Computed values

Task: estimate the PW91 result for Ga6NP5 (space group C222, no. 21).
Answer: electron band mass 0.10 m₀

Task: estimate the r2SCAN result for RbBiO2 (space group R-3m).
Answer: electron band mass 0.36 m₀

Task: estimate the PBE+D3(BJ) result for ZrSnSe4 (space group P-3m1, no. 164) (remark: doubtful: the gap is so narrow that the bands may be inverted).
Answer: electron band mass 0.43 m₀

Q: What does PBEsol give for SrMg2Bi2 (space group P-3m1, no. 164)?
A: The electron band mass is 0.04 m₀.

Task: estimate the PBEsol result for CaBrCl (space group P2/m, no. 10) (under biaxial strain of +1.2% in the (001) plane).
Answer: electron band mass 0.61 m₀

Task: estimate the GLLB-SC result for KYS2 (space group R-3m, no. 166).
Answer: electron band mass 0.63 m₀

Q: What does PBE give for YSc3InN5 (space group Cm, no. 8)?
A: The electron band mass is 0.39 m₀.

Task: estimate the PBEsol result for Mg4As2Se (space group P-6m2, no. 187).
Answer: electron band mass 0.11 m₀

Task: estimate the LDA result for a 2D sheet of ordered InSe0.5S0.5 (+4% in-plane uniaxial strain perpendicular to the shortest lattice vector).
Answer: electron band mass 0.19 m₀

Task: estimate the PBEsol result for La2PbZrO6 (space group R-3, no. 148).
Answer: electron band mass 2.22 m₀

Task: estimate the PBEsol result for ZnSnO3 (space group C2/m) (-1% uniaxial strain along [010]).
Answer: electron band mass 0.17 m₀

Task: estimate the GFN1-xTB (tight binding) result for ordered W0.5Mo0.5Se2 (space group P-6m2, no. 187) (remark: doubtful: it relaxed to a cell whose proportions differ from the given one's by over 8%).
Answer: electron band mass 1.06 m₀

Task: estimate the PBEsol result for Pb3Ti2SiO9 (space group P4/mmm, no. 123).
Answer: electron band mass 0.62 m₀

Q: What does LDA give for ZrBr4 (space group P2/c) (on the lattice of ZrCl4)?
A: The electron band mass is 1.52 m₀.

Q: What does MS2 give for Lu2YSc3O9 (space group P3m1, no. 156) (under biaxial strain of +1.5% in the (0001) plane)?
A: The electron band mass is 1.45 m₀.

Q: What does PBE give for Pb2ScTaS6 (space group C2/m) (+1% uniaxial strain along [100]) (remark: doubtful)?
A: The electron band mass is 0.45 m₀.

Q: What does rev-vdW-DF2 give for Na2MoO4 (space group Fd-3m) (+1% uniaxial strain along [001]) (remark: doubtful)?
A: The electron band mass is 4.46 m₀.

Q: What does LDA give for ordered AlSe0.875S0.125 (space group P3m1, no. 156)?
A: The electron band mass is 0.60 m₀.

Q: What does LDA give for a 2D sheet of ordered WSe1.5Te0.5 (biaxial strain ε_∥ = +0.8%)?
A: The electron band mass is 0.30 m₀.

Q: What does PBEsol give for ordered ScIn0.5Ga0.5O3 (space group P-6m2, no. 187)?
A: The electron band mass is 0.39 m₀.

Task: estimate the PBEsol result for AgHgAsO3 (space group Cc, no. 9).
Answer: electron band mass 2.38 m₀

Task: estimate the LAK result for SrSc2TiO6 (space group R3, no. 146) (remark: doubtful).
Answer: electron band mass 4.91 m₀

Task: estimate the PBEsol result for 6H-SiC (space group P63mc, no. 186) (under biaxial strain of +2.4% in the (11-20) plane, other dimensions fixed).
Answer: electron band mass 0.50 m₀
When unstrained SiC (6H, P63mc) is measured, the electron mass is 0.61 m_e.

Task: estimate the PBE result for SrAl6HfO12 (space group C2, no. 5) (under biaxial strain of +0.75% in the (001) plane).
Answer: electron band mass 0.62 m₀

Q: What does SCAN give for ordered YSc0.5Al0.5N2 (space group R3m, no. 160)?
A: The electron band mass is 0.28 m₀.

Q: What does r2SCAN give for YAlN2 (space group R-3m, no. 166)?
A: The electron band mass is 0.34 m₀.

Task: estimate the PBEsol result for orthorhombic Ca2Si (-2% uniaxial strain parallel to [010]) (remark: doubtful: the gap is so narrow that the bands may be inverted).
Answer: electron band mass 0.18 m₀

Q: What does PBEsol give for Ti4PdPt3Sn4 (space group P-43m) (+2.25% shear strain between [110] and [001])?
A: The electron band mass is 1.35 m₀.

Task: estimate the GFN1-xTB (tight binding) result for ordered Ge0.125Si0.875C (space group P3m1, no. 156) (+0.75% uniaxial strain parallel to [0001]).
Answer: electron band mass 0.60 m₀

Task: estimate the rev-vdW-DF2 result for BN (space group P-6m2, no. 187) (under biaxial strain of +4.5% in the (0001) plane) (remark: doubtful).
Answer: electron band mass 1.01 m₀

Task: estimate the r2SCAN+D3(BJ) result for MgSn5O6 (space group P4mm, no. 99) (under biaxial strain of -1.5% in the (001) plane).
Answer: electron band mass 0.37 m₀

Task: estimate the AM05 result for MgZnO2 (space group P3m1) (-3.6% biaxial strain in the (0001) plane).
Answer: electron band mass 0.27 m₀